Calculated properties

r2SCAN gives a Si dangling bond (backed by three Si, a centre of the Pb family) near the interface of SiO2 on Si(001) (model 3) (0.9 Å into the Si from interface 1, total charge 0, reaction: Si• + H2 → Si-H + H) (remark: one path at one site in one model; the same calculation in HSE06 missed its lab check) a reaction energy from separated reactants to separated products of 1.22 eV.
HISS predicts that a N3≡Ga• dangling bond near the SiO$_{2}$/GaN polar-face interfaces (0.7 Å into the GaN from interface 1, the Ga face, (0001), of GaN against SiO2, total charge 0, reaction: Ga• + H2 → Ga-H + H) (remark: one path at one site in one model; an end point may not be fully relaxed; not checked against measurements) has a reaction energy from separated reactants to separated products of 1.10 eV.
HISS predicts that a Ge dangling bond with mixed back-bonding (two Si, one Ge) near SiO$_{2}$-covered relaxed Si$_{0.25}$Ge$_{0.75}$(001) (0.9 Å into the Si0.25Ge0.75 from interface 1, total charge 0, reaction: Ge• + H2 → Ge-H + H) (remark: one path at one site in one model; the same calculation in HSE06 missed its lab check) has a reaction energy from separated reactants to separated products of 1.20 eV.
r2SCAN gives a Si dangling bond (backed by two Ge and one O) near the interface of HfO2/SiO2 on Si0.75Ge0.25(001) strained to Si (0.4 Å into the Si0.75Ge0.25 from interface 4, the lower (001) face of Si0.75Ge0.25 against SiO2, total charge 0, reaction: Si• + HCl → Si-Cl + H) (remark: one path at one site in one model; not checked against measurements) a reaction energy from separated reactants to separated products of 0.11 eV.